Simulation summary

Crystal & Symmetry & Theory & Remark & E$_{form}$ [eV atom⁻¹] \\
\hline
Ge$_{3}$Hf$_{3}$N$_{8}$ & Cc, monoclinic & r2SCAN & - & -0.9 \\
Na$_{2}$Zn$_{2}$CTe & Pmm2, orthorhombic & MS2 & doubtful: it includes the strain energy of another functional's geometry & 0.1 \\
tetragonal HoRu2Sn2 & I4/mmm & PET-OMat-S (machine-learned potential) & - & -0.2 \\
CoNiAl$_{3}$ & R3m, rhombohedral & PET-OMat-S (machine-learned potential) & - & -0.1 \\
HgSnSeTe & P4/mmm, tetragonal & PET-MAD-S 1.6 (machine-learned potential) & - & -0.2 \\
ZrP5 & Cmcm & PET-OMAD-S (machine-learned potential) & doubtful: it includes the strain energy of another functional's geometry & -0.5 \\
CaHfO$_{2}$S & P4/mmm, tetragonal & PBEsol & - & -2.7 \\
KSnSb & P63mc & PET-OMAD-S (machine-learned potential) & - & -0.3 \\
Pt2IrNiSi4 & Pm & PBEsol & doubtful: it includes the strain energy of another functional's geometry & -0.7 \\
TiHfCN & I-4m2, tetragonal & LDA & doubtful: it includes the strain energy of another functional's geometry & -1.6 \\
MgZnO$_{2}$ & C2/m, monoclinic & PBEsol & - & -2.1 \\
GeSb$_{2}$Se$_{2}$Te$_{2}$ & I-4m2, tetragonal & SevenNet-l3i5 (machine-learned potential) & - & -0.1 \\
SnSSe & R3m, rhombohedral & LDA & doubtful: it includes the strain energy of another functional's geometry & -0.2 \\
CaSrTi$_{2}$O$_{6}$ & P4/mmm, tetragonal & PBEsol & - & -3.2 \\
Pb$_{3}$C$_{2}$Ge & P3m1, trigonal & PBE & - & 1.2 \\
trigonal V2SSeTe2 & P3m1, #156 & LDA & doubtful: it includes the strain energy of another functional's geometry & -0.6 \\
Sn$_{4}$SSe$_{3}$ & Pm, monoclinic & LDA & - & -0.4 \\
YSc$_{4}$In$_{3}$N$_{8}$ & Pm, monoclinic & MACE-MPA-0 (machine-learned potential) & - & -1.1 \\
CdHgS$_{2}$ & P-4m2, tetragonal & PBE & - & -0.4 \\
SnZnO$_{2}$ & P4mm, tetragonal & vdW-DF & - & -1.4 \\
Ta$_{2}$CSi & Pmm2, orthorhombic & LDA & doubtful: it includes the strain energy of another functional's geometry & -0.2 \\
PdCoB & Fmmm, orthorhombic & LDA & doubtful: it includes the strain energy of another functional's geometry & -0.1 \\
Sc$_{2}$YAl$_{2}$N$_{5}$ & R-3m, rhombohedral & PET-MAD-S 1.6+D3(BJ) (machine-learned potential) & - & -1.8 \\
Y$_{4}$Sb$_{2}$S$_{3}$ & P-43m, cubic & PBE & - & -1.1 \\